- polar orthorhombic HfO2 doped with 6.25% Si (cation-site basis), dopant-ordered by filling adjacent cation planes perpendicular to the Pca2_1 c axis in turn, fully relaxed Hf30Si2O64 supercell, single-domain, x_1 along the long axis and x_3 along P, with P referenced to fluorite: DFT-PBEsol (remark: not checked against measurements; uncertain, as one strain is very soft) piezoelectric constant d33 -1.7 pm/V, piezoelectric constant d31 -5.2 pm/V, piezoelectric constant d32 -1.0 pm/V, piezoelectric constant d15 -6.3 pm/V, piezoelectric constant d24 7.2 pm/V
- the gas-phase dissociative ionization e⁻ + Si(allyl)Me3 → Si(allyl)Me2⁺ + CH3 + 2 e⁻: B2GP-PLYP-D3(BJ)//ωB97X-D3(BJ) (remark: not checked against measurements) thermochemical threshold energy at 0 K 9.69 eV
- amorphous MoO3 with an OH density of 4.1 nm⁻², as a model of native Mo oxide, tricarbonyl(cycloheptatriene)molybdenum adsorbed, surface cell area 1.46 nm²: transition-state theory on rev-vdW-DF2//r2SCAN+rVV10 (remark: not checked against measurements; an electron probably moves on adsorption; one patch of a glass that a learned potential made) Arrhenius activation energy of molecular desorption (250 °C) 0.88 eV, log10 of the rate constant of molecular desorption in s⁻¹ (150 °C) 7.7, log10 of the rate constant of molecular desorption in s⁻¹ (250 °C) 9.8, log10 of the rate constant of molecular desorption in s⁻¹ (350 °C) 11.1, log10 of the rate constant of molecular desorption in s⁻¹ (450 °C) 12.0
- Hg1 Mg2 in Pnma, geometry optimized at the r²SCAN level, axis convention b < a < c: LAK ballistic conductance per area (across the (001) plane) 0.606 ×10¹⁵ S/m², ballistic conductance per area (across the (100) plane) 0.587 ×10¹⁵ S/m², ballistic conductance per area (across the (010) plane) 0.562 ×10¹⁵ S/m², ballistic conductance per area (across the (110) plane) 0.608 ×10¹⁵ S/m², ballistic conductance per area (across the (101) plane) 0.585 ×10¹⁵ S/m², ballistic conductance per area (across the (011) plane) 0.590 ×10¹⁵ S/m²
- aqueous cleavage of the Si-O bond of Si(OH)-O at a corner of the cube Si8O12, whose other corners bear H (a cluster model of SiO2) by HF with H3O⁺, explicit solvation by 3 extra waters, 1 molar etchant in preassociated form, associative channel: r2SCAN-D4/SMD//B3LYP-D4 (remark: this method missed its lab check) Gibbs energy barrier at 25 °C (largest rise from the reactants or any minimum reached first) 86.3 kJ/mol, log10 of the Eyring rate per bond in s⁻¹ (25 °C, 1 mol/L of preassociated etchant) -2.3
- Ti at the [1-210](10-12) STGB in hcp Ru (tilt axis [1-210], boundary plane (10-12)), one solute per 0.69 nm² of boundary area: DFT (r2SCAN) (remark: this method missed its lab check) segregation energy from a substitutional site in bulk Ru (negative if bound) (most stable site) -0.38 eV
- [TiO(C2H2O4)(H2O)4]2+ cation in aqueous media, distorted octahedral, singlet, ligand bound by 1 carboxyl O, protonated at carboxyl O ×2; ligand, in any protonation state: oxalate: B3LYP-D4/C-PCM with no outer waters O-H bond length of the most positive H 0.973 Å, zero-point energy 401.2 kJ/mol, coordination number of Ti 6
- alpha-Si3N4 in P31c, interstitial Pd: hybrid DFT (HSE06) (remark: a lower state may be missing; less sure for a partly filled d or f shell; the host's gap may be too narrow; this method missed its lab check) transition level above valence band (+1/0) 2.10 eV, transition level below conduction band (+1/0) 4.04 eV, transition level above valence band (0/-2) 5.31 eV, transition level below conduction band (0/-2) 0.82 eV
- As3 Ba1 in C2/m, structure relaxed with r2SCAN, axes chosen so that a > b > c: r2SCAN with spin–orbit coupling + Boltzmann transport with a constant mean free path (remark: the same calculation in r2SCAN missed its lab check; without dispersion, so weakly bound layers or chains may lie too far apart; its Fermi surface is small, so slight doping could change this greatly; it has a gap, or nearly one, in some functional, so may be no metal; so anisotropic that a polycrystal's value can lie far from the mean) apparent carrier density from the size of the mean Hall coefficient at 295 K 0.0209 ×10²² cm⁻³, Hall mobility at 295 K per nm of mean free path 7.39 cm²/(V s)
- tungsten in Im-3m, random substitution of tungsten by phosphorus, c = 3.0/100 per lattice site, no phonons, direction-averaged: PBEsol + Kubo-Greenwood (remark: not checked against measurements; spin-orbit coupling, which is left out, would probably raise it) residual resistivity 29.7 μΩ cm, residual resistivity per defect concentration 9.9 μΩ cm per % of sites
- the gas-phase dissociation AlH(nBu) → Al(nBu) + H: B2GP-PLYP-D3(BJ)//ωB97X-D3(BJ) (remark: not checked against measurements) bond dissociation energy at 0 K 1.99 eV
- Si–Si bond cleavage by aqueous HF2⁻ at the (111)-like Si(OH)-Si corner site of the H-terminated Si10 cage cluster, microsolvated by 3 extra waters, 1 mol/L etchant, associative route: LC-ωPBE-D3(BJ)/SMD//B3LYP-D4 (remark: this method missed its lab check) Gibbs energy of the reactant complex relative to the separated reactants (25 °C) 20.2 kJ/mol, Gibbs energy of the first transition state relative to the separated reactants (Si-F forms, 25 °C) 64.4 kJ/mol, Gibbs energy of the first intermediate relative to the separated reactants (adduct, 25 °C) 56.7 kJ/mol, Gibbs energy of the second intermediate relative to the separated reactants (with the bond broken and a new group on the center, 25 °C) 68.9 kJ/mol, Gibbs energy of the third transition state relative to the separated reactants (2 H transfers, 25 °C) 90.8 kJ/mol, Gibbs energy of the product complex relative to the separated reactants (25 °C) -44.2 kJ/mol